Calculated properties

## Co₃Ni₂Y (P6/mmm, #191)
DFT (r2SCAN) results
magnetic moment: 0.90 Bohr magnetons per atom

## Co₄NiPt (P2₁/m, #11), 4/4 superlattice
DFT (PBEsol) results
magnetic moment: 1.29 Bohr magnetons per atom

## Cu₄GaInMnZn (P4/mmm, #123), 1/1 superlattice
EV93 results
magnetic moment: 0.44 Bohr magnetons per atom

## Co₄FeNb (F4̄3m, #216)
hybrid DFT (HSE06) results
magnetic moment: 1.53 Bohr magnetons per atom

## AgFePd₂ (P4/mmm, #123)
DFT (r2SCAN) results
magnetic moment: 0.97 Bohr magnetons per atom

## Co₂Os₃Ru₃Sc₄ (R3̄m, #166), 1/1 superlattice
LDA (VWN) results
magnetic moment: 0.06 Bohr magnetons per atom

## Co4LiGaGe2 (P4/nmm), 2 + 2 superlattice
DFT (r2SCAN) results
magnetic moment: 0.14 Bohr magnetons per atom

## Ca₄Co₃Ni (Pmm2, #25)
BEEF-vdW results
magnetic moment: 0.32 Bohr magnetons per atom

## CaIr₂O₆Sr (C2/m, #12), 2/2 superlattice
DFT-LDA results
magnetic moment: 0.00 Bohr magnetons per atom

## GaGeSc₂Ti₂ (P4mm, #99), 1/1 superlattice
PBEsol+SOC results
magnetic moment: 0.10 Bohr magnetons per atom

## Fe₃Mo (Cmcm, #63)
DFT (PBEsol) results
magnetic moment: 1.31 Bohr magnetons per atom

## Co₂Fe₂Ni₃Pd₃ (Pm, #6), 1/1 superlattice
DFT (r2SCAN) results
magnetic moment: 1.29 Bohr magnetons per atom

## CuSnU (P6₃/mmc, #194)
rVV10 results
magnetic moment: 0.88 Bohr magnetons per atom

## BaSrRuNbO6 (F-43m), 1 + 1 superlattice
DFT (PBEsol) results
magnetic moment: 0.10 Bohr magnetons per atom

## Co₂GeY (Cmcm, #63)
hybrid DFT (HSE06) results
magnetic moment: 0.24 Bohr magnetons per atom

## ScWFe (Imma)
DFT (r2SCAN) results
magnetic moment: 0.32 Bohr magnetons per atom

## CoNi (P4/nmm, #129), 2/2 superlattice
PBEsol+SOC results
magnetic moment: 1.09 Bohr magnetons per atom
expt.: Co0.5Ni0.5 (alloy, Fm-3m): saturation moment per atom = 1.14 μB

## Co₃Mo₄Nb₂Ru₃ (Pmm2, #25), 2/2 superlattice
DFT (PBEsol) results
magnetic moment: 0.07 Bohr magnetons per atom

## MoWCoNi (P4/nmm), 1 + 1 superlattice
hybrid DFT (HSE06) results
magnetic moment: 0.25 Bohr magnetons per atom

## Co₂Cr₂GeSi (P3̄m1, #164), 2/2 superlattice
LAK results
magnetic moment: 1.06 Bohr magnetons per atom

## zircon-type GdO₄V
hybrid DFT (HSE06) results
magnetic moment: 1.17 Bohr magnetons per atom

## Nd2InTl (P4/mmm)
DFT (PBEsol) results
magnetic moment: 1.96 Bohr magnetons per atom

## C₂CrHf (I4₁/amd, #141)
GAM results
magnetic moment: 0.45 Bohr magnetons per atom

## CoFe₂Ni₄Pd (P4/mmm, #123), 1/1 superlattice
AM05 results
magnetic moment: 1.28 Bohr magnetons per atom

## YHoGa4 (F-43m), 1 + 1 superlattice
r2SCAN+SOC results
magnetic moment: 0.68 Bohr magnetons per atom

## CrMn (Pm3̄m, #221), 1/1 superlattice
r2SCAN+SOC results
remark: doubtful: the run may have ended in a false, metastable or unconverged electronic or spin state
magnetic moment: 3.13 Bohr magnetons per atom

## Fe3CuBi2Sb2Te4 (Pm), 1 + 1 superlattice
hybrid DFT (HSE06) results
remark: not the ground state
magnetic moment: 0.75 Bohr magnetons per atom

## FeNiZn4Cd2 (P4/mmm)
PBEsol+SOC results
magnetic moment: 0.27 Bohr magnetons per atom

## CuO₃Pr (R3̄c, #167)
DFT (PBEsol) results
magnetic moment: 0.30 Bohr magnetons per atom

## VFeNiPt (P4/mmm), 1 + 1 superlattice
rMS-RPBEl results
remark: doubtful
magnetic moment: 0.21 Bohr magnetons per atom

## CoNiPt (P6̄m2, #187)
DFT-LDA results
magnetic moment: 0.96 Bohr magnetons per atom

## Co₂Cu₃Pd₃ (Pmmm, #47), 1/1 superlattice
AM05 results
magnetic moment: 0.57 Bohr magnetons per atom